Relaxed structures from a DFT study of Cd on Si's site in SiC (P63mc); 4H polytype, hexagonal (h) Si site

They can include metastable forms, forms that only their symmetry keeps from distorting, and reference structures, such as a clean host or a free molecule. Many lattices were held, and may come from another functional.

A supercell with the defect (36 C, 1 Cd and 35 Si atoms, charge +1, net moment 3 μB), relaxed in r2SCAN:
72
Lattice="9.228 0 0 4.614 7.9917 0 0 0 10.0714" pbc="T T T"
Si 9.229 5.329 0.001
Si 7.693 7.989 0.001
Si 10.764 7.989 0.001
C 1.762 2.792 1.789
C 7.467 2.792 1.789
C 4.614 7.732 1.789
C 4.614 2.668 1.881
C 3.082 5.325 1.881
C 6.148 5.323 1.881
C 9.229 5.329 1.892
C 7.692 7.989 1.892
C 10.764 7.99 1.892
Si 3.108 1.764 2.53
Si 6.121 1.764 2.529
Cd 9.228 1.775 2.527
Si 4.615 4.439 2.522
Si 7.684 4.472 2.53
Si 10.773 4.472 2.529
Si 6.178 7.081 2.529
Si 9.228 7.103 2.527
Si 12.279 7.081 2.53
C 3.077 1.774 4.415
C 6.152 1.774 4.415
C 4.615 4.439 4.411
C 7.691 4.439 4.415
C 10.766 4.439 4.415
C 6.153 7.103 4.415
C 9.229 7.103 4.417
C 12.304 7.103 4.415
C 9.229 1.775 4.705
Si 4.615 2.665 5.036
Si 3.078 5.326 5.036
Si 6.151 5.326 5.036
Si 9.229 5.329 5.044
Si 7.693 7.989 5.044
Si 10.764 7.989 5.044
Si 1.573 2.682 5.076
Si 7.656 2.683 5.076
Si 4.614 7.951 5.076
C 4.614 2.66 6.916
C 6.155 5.328 6.916
C 9.229 5.328 6.926
C 12.302 5.328 6.916
C 7.691 7.99 6.926
C 10.766 7.99 6.926
C 1.55 2.67 6.955
C 7.679 2.669 6.955
C 4.615 7.977 6.955
Si 3.092 3.56 7.547
Si 6.137 3.56 7.547
Si 4.615 6.197 7.547
Si 1.545 0.883 7.558
Si 4.614 0.886 7.555
Si 7.684 0.883 7.558
Si 9.229 3.559 7.558
Si 7.691 6.215 7.555
Si 10.766 6.215 7.555
C 1.541 0.885 9.45
C 4.614 0.887 9.45
C 7.688 0.885 9.45
C 3.095 3.562 9.426
C 6.133 3.561 9.426
C 9.229 3.554 9.449
C 4.615 6.193 9.426
C 7.69 6.214 9.45
C 10.767 6.215 9.45
Si 1.556 2.673 10.021
Si 7.673 2.673 10.021
Si 4.614 7.971 10.021
Si 4.614 2.662 10.064
Si 3.076 5.327 10.064
Si 6.153 5.327 10.064

A supercell with the defect (128 C, 1 Cd and 127 Si atoms, charge +1, net moment 3 μB), relaxed in r2SCAN:
256
Lattice="12.304 0 0 6.152 10.6556 0 0 0 20.1428" pbc="T T T"
C 1.769 2.797 1.788
C 10.531 2.798 1.786
C 6.151 10.383 1.786
C 4.641 2.671 1.88
C 7.664 2.671 1.88
C 3.095 5.348 1.88
C 6.153 5.328 1.882
C 9.211 5.348 1.882
C 12.303 5.329 1.889
C 4.607 7.966 1.88
C 7.699 7.966 1.881
C 10.766 7.991 1.888
C 13.84 7.991 1.888
C 9.229 10.653 1.889
C 12.303 10.653 1.888
C 15.375 10.652 1.89
Si 3.122 1.769 2.527
Si 6.153 1.768 2.525
Si 9.182 1.767 2.528
Cd 12.305 1.777 2.519
Si 4.621 4.445 2.521
Si 7.686 4.446 2.52
Si 10.744 4.483 2.524
Si 13.86 4.483 2.527
Si 6.155 7.098 2.52
Si 9.231 7.106 2.521
Si 12.303 7.11 2.522
Si 15.374 7.108 2.525
Si 7.717 9.727 2.524
Si 16.888 9.732 2.527
Si 10.771 9.764 2.522
Si 13.836 9.764 2.523
C 3.081 1.778 4.416
C 6.154 1.776 4.415
C 9.226 1.778 4.416
C 4.616 4.442 4.413
C 7.691 4.442 4.413
C 10.764 4.444 4.415
C 13.846 4.444 4.416
C 6.154 7.104 4.413
C 9.23 7.105 4.414
C 12.305 7.105 4.415
C 15.38 7.106 4.415
C 7.692 9.765 4.415
C 10.768 9.769 4.415
C 13.843 9.769 4.415
C 16.918 9.765 4.416
C 12.305 1.777 4.701
Si 6.152 -0.001 5.044
Si 4.62 2.668 5.045
Si 7.684 2.668 5.044
Si 3.082 5.332 5.045
Si 6.153 5.328 5.042
Si 9.223 5.332 5.044
Si 12.304 5.331 5.044
Si 4.615 7.985 5.044
Si 7.691 7.985 5.044
Si 10.767 7.992 5.042
Si 13.841 7.992 5.043
Si 9.231 10.654 5.045
Si 15.377 10.654 5.045
Si 1.573 2.684 5.081
Si 10.732 2.685 5.079
Si 6.153 10.615 5.079
C 3.076 0 6.927
C 6.152 0 6.927
C 9.228 0 6.928
C 4.616 2.665 6.929
C 7.688 2.665 6.928
C 3.078 5.329 6.929
C 6.152 5.328 6.927
C 9.226 5.329 6.928
C 12.304 5.327 6.927
C 4.614 7.99 6.928
C 7.69 7.99 6.928
C 10.766 7.992 6.926
C 13.842 7.992 6.927
C 1.551 2.671 6.961
C 10.754 2.671 6.96
C 6.152 10.642 6.96
Si 1.542 0.885 7.572
Si 4.614 0.887 7.561
Si 7.688 0.887 7.561
Si 10.761 0.885 7.571
Si 3.088 3.559 7.575
Si 6.151 3.552 7.562
Si 9.214 3.559 7.574
Si 12.303 3.557 7.572
Si 4.614 6.215 7.562
Si 7.688 6.215 7.561
Si 10.764 6.216 7.561
Si 13.842 6.216 7.561
Si 6.151 8.864 7.574
Si 9.228 8.878 7.561
Si 12.303 8.879 7.56
Si 15.379 8.877 7.561
C 12.302 8.878 9.45
C 1.537 0.886 9.458
C 4.612 0.886 9.451
C 7.688 0.886 9.451
C 10.763 0.886 9.458
C 3.078 3.553 9.46
C 6.15 3.55 9.451
C 9.222 3.552 9.46
C 12.302 3.551 9.458
C 4.612 6.214 9.451
C 7.688 6.214 9.451
C 10.764 6.214 9.451
C 13.84 6.214 9.451
C 6.15 8.874 9.459
C 9.226 8.878 9.451
C 15.378 8.878 9.451
Si 1.539 2.664 10.079
Si 4.615 2.662 10.078
Si 7.687 2.662 10.078
Si 10.763 2.664 10.079
Si 6.151 5.327 10.076
Si 9.227 5.33 10.078
Si 12.303 5.329 10.077
Si 15.38 5.329 10.078
Si 7.691 7.989 10.078
Si 10.766 7.991 10.074
Si 13.84 7.991 10.074
Si 16.915 7.989 10.078
Si 6.151 10.653 10.079
Si 9.229 10.654 10.077
Si 12.303 10.654 10.074
Si 15.377 10.654 10.077
C 0 0 11.962
C 3.077 -0.001 11.961
C 6.152 -0.001 11.96
C 9.227 -0.001 11.961
C 1.538 2.664 11.962
C 4.615 2.663 11.962
C 7.689 2.663 11.962
C 10.766 2.664 11.962
C 3.076 5.329 11.962
C 6.152 5.328 11.96
C 9.228 5.329 11.962
C 12.304 5.329 11.961
C 4.613 7.991 11.962
C 7.691 7.991 11.962
C 10.766 7.992 11.96
C 13.841 7.992 11.96
Si 3.077 1.776 12.59
Si 6.153 1.775 12.589
Si 9.228 1.776 12.59
Si 12.305 1.777 12.59
Si 4.615 4.441 12.589
Si 7.691 4.441 12.589
Si 10.767 4.441 12.59
Si 13.843 4.441 12.59
Si 6.153 7.104 12.589
Si 9.23 7.105 12.589
Si 12.305 7.105 12.59
Si 15.379 7.105 12.589
Si 7.692 9.768 12.59
Si 10.768 9.768 12.59
Si 13.842 9.768 12.59
Si 16.918 9.768 12.59
C 3.078 1.777 14.482
C 6.154 1.776 14.48
C 9.23 1.777 14.482
C 12.306 1.778 14.482
C 4.616 4.442 14.481
C 7.692 4.442 14.481
C 10.769 4.442 14.482
C 13.844 4.442 14.482
C 6.154 7.106 14.481
C 9.232 7.107 14.48
C 12.306 7.106 14.483
C 15.38 7.107 14.48
C 7.693 9.77 14.482
C 10.769 9.769 14.483
C 13.844 9.769 14.483
C 16.92 9.77 14.482
Si 0.001 0.001 15.1
Si 3.078 0.001 15.102
Si 6.153 0 15.104
Si 9.228 0.001 15.102
Si 1.54 2.665 15.1
Si 4.617 2.664 15.098
Si 7.69 2.664 15.099
Si 10.767 2.665 15.1
Si 3.077 5.331 15.098
Si 6.153 5.329 15.1
Si 9.23 5.331 15.098
Si 12.305 5.33 15.102
Si 4.613 7.992 15.099
Si 7.693 7.992 15.098
Si 10.768 7.993 15.105
Si 13.843 7.993 15.104
C 0.001 -0.001 16.99
C 3.078 0 16.992
C 6.152 0 16.994
C 9.227 0 16.991
C 1.54 2.665 16.99
C 4.618 2.662 16.985
C 7.687 2.662 16.986
C 10.765 2.665 16.99
C 6.153 5.328 16.988
C 9.229 5.332 16.985
C 12.304 5.33 16.992
C 15.38 5.333 16.985
C 7.694 7.99 16.986
C 10.767 7.992 16.994
C 13.842 7.992 16.994
C 16.915 7.991 16.986
Si 1.541 0.886 17.611
Si 4.614 0.887 17.619
Si 7.689 0.887 17.619
Si 10.763 0.886 17.611
Si 3.084 3.557 17.6
Si 6.152 3.552 17.614
Si 9.22 3.557 17.6
Si 12.304 3.555 17.611
Si 4.614 6.215 17.614
Si 7.689 6.215 17.614
Si 10.766 6.216 17.619
Si 13.842 6.216 17.619
Si 6.152 8.87 17.6
Si 9.228 8.879 17.619
Si 12.303 8.879 17.623
Si 15.379 8.879 17.619
C 1.538 0.886 19.512
C 4.612 0.887 19.517
C 7.688 0.886 19.517
C 10.762 0.885 19.511
C 3.096 3.563 19.487
C 6.15 3.552 19.509
C 9.205 3.563 19.489
C 12.302 3.552 19.512
C 4.614 6.213 19.51
C 7.687 6.213 19.51
C 10.764 6.214 19.517
C 13.84 6.214 19.517
C 6.151 8.853 19.489
C 9.226 8.878 19.517
C 12.302 8.878 19.519
C 15.378 8.878 19.517
Si 1.558 2.675 20.089
Si 4.62 2.664 20.131
Si 7.683 2.664 20.131
Si 10.746 2.673 20.087
Si 3.079 5.332 20.131
Si 6.151 5.327 20.135
Si 9.223 5.333 20.134
Si 12.303 5.329 20.139
Si 4.61 7.985 20.131
Si 7.692 7.985 20.134
Si 10.766 7.991 20.14
Si 13.84 7.991 20.14
Si 6.15 10.633 20.086
Si 9.229 10.653 20.138
Si 12.303 10.654 20.14
Si 15.376 10.653 20.138

A supercell with the defect (36 C, 1 Cd and 35 Si atoms, charge +1, net moment 3 μB), relaxed in HSE06 with r2SCAN's correction to the forces for the k-mesh:
72
Lattice="9.2062 0 0 4.6031 7.9728 0 0 0 10.0483" pbc="T T T"
Si 9.203 5.316 0
Si 7.671 7.969 0
Si 10.735 7.969 0
C 1.759 2.786 1.785
C 7.447 2.785 1.784
C 4.602 7.714 1.784
C 4.603 2.663 1.876
C 3.074 5.312 1.876
C 6.133 5.311 1.877
C 9.206 5.317 1.887
C 7.674 7.971 1.887
C 10.737 7.97 1.887
Si 3.105 1.761 2.525
Si 6.106 1.76 2.525
Cd 9.209 1.773 2.52
Si 4.606 4.431 2.516
Si 7.668 4.467 2.525
Si 10.749 4.466 2.524
Si 6.167 7.066 2.524
Si 9.208 7.088 2.521
Si 12.249 7.067 2.525
C 3.075 1.776 4.405
C 6.143 1.777 4.405
C 4.609 4.435 4.401
C 7.678 4.436 4.405
C 10.746 4.436 4.404
C 6.144 7.093 4.404
C 9.212 7.093 4.406
C 12.28 7.093 4.405
C 9.212 1.778 4.697
Si 3.074 0.002 5.033
Si 6.138 0.002 5.033
Si 4.606 2.663 5.024
Si 3.073 5.317 5.024
Si 6.138 5.318 5.024
Si 9.209 5.321 5.033
Si 1.574 2.682 5.065
Si 7.637 2.683 5.065
Si 4.605 7.934 5.066
C 1.546 2.664 6.94
C 4.603 2.655 6.9
C 7.661 2.664 6.94
C 6.14 5.316 6.9
C 9.207 5.316 6.91
C 12.273 5.316 6.9
C 4.604 7.959 6.94
C 7.673 7.972 6.91
C 10.74 7.972 6.91
Si 1.539 0.879 7.54
Si 4.601 0.883 7.538
Si 7.663 0.879 7.54
Si 9.204 3.549 7.54
Si 3.083 3.55 7.53
Si 6.119 3.55 7.53
Si 4.601 6.18 7.531
Si 7.67 6.198 7.538
Si 10.738 6.198 7.538
C 1.531 0.879 9.427
C 4.597 0.881 9.428
C 7.662 0.879 9.427
C 3.082 3.549 9.404
C 6.112 3.549 9.404
C 9.2 3.541 9.427
C 4.597 6.173 9.404
C 7.665 6.195 9.428
C 10.735 6.195 9.428
Si 1.55 2.665 9.994
Si 4.6 2.655 10.04
Si 7.651 2.666 9.993
Si 6.134 5.314 10.04
Si 12.272 5.313 10.04
Si 4.599 7.949 9.993

A supercell with the defect (36 C, 1 Cd and 35 Si atoms, charge +1, net moment 3 μB), relaxed in PBEsol with r2SCAN's correction to the forces for the k-mesh:
72
Lattice="9.2371 0 0 4.6185 7.9995 0 0 0 10.0796" pbc="T T T"
Si 9.233 5.333 0.001
Si 7.696 7.996 0.001
Si 10.771 7.996 0.001
C 1.751 2.788 1.795
C 7.486 2.788 1.795
C 4.618 7.754 1.795
C 4.618 2.671 1.883
C 3.084 5.329 1.883
C 6.153 5.329 1.883
C 9.237 5.335 1.892
C 7.7 7.997 1.892
C 10.774 7.997 1.892
Si 3.107 1.769 2.532
Si 6.135 1.769 2.532
Cd 9.24 1.779 2.529
Si 4.621 4.446 2.525
Si 7.696 4.473 2.532
Si 10.783 4.473 2.532
Si 6.183 7.095 2.532
Si 9.24 7.112 2.528
Si 12.296 7.095 2.532
C 3.086 1.783 4.419
C 6.164 1.783 4.419
C 4.625 4.45 4.416
C 7.704 4.451 4.419
C 10.783 4.451 4.419
C 6.165 7.117 4.419
C 9.243 7.117 4.419
C 12.322 7.117 4.419
C 9.243 1.784 4.691
Si 3.084 0.002 5.046
Si 6.159 0.002 5.046
Si 4.622 2.672 5.039
Si 3.083 5.336 5.039
Si 6.16 5.336 5.039
Si 9.24 5.339 5.046
Si 1.572 2.687 5.075
Si 7.671 2.687 5.075
Si 4.622 7.969 5.075
C 4.619 2.663 6.923
C 6.161 5.334 6.923
C 9.238 5.334 6.931
C 12.314 5.334 6.923
C 7.699 7.999 6.931
C 10.776 7.999 6.931
C 1.551 2.673 6.961
C 7.687 2.673 6.961
C 4.619 7.986 6.961
Si 1.544 0.882 7.562
Si 4.617 0.885 7.561
Si 7.689 0.882 7.562
Si 3.092 3.562 7.553
Si 6.141 3.562 7.553
Si 9.235 3.561 7.562
Si 4.617 6.202 7.553
Si 7.696 6.22 7.561
Si 10.774 6.22 7.561
C 3.091 3.561 9.435
C 6.132 3.561 9.435
C 4.612 6.195 9.435
C 1.536 0.881 9.456
C 4.612 0.883 9.457
C 7.687 0.881 9.456
C 9.23 3.554 9.456
C 7.691 6.216 9.457
C 10.77 6.216 9.457
Si 1.55 2.673 10.033
Si 7.679 2.673 10.033
Si 4.615 7.98 10.033
Si 4.615 2.662 10.075
Si 6.156 5.332 10.075
Si 12.311 5.332 10.075
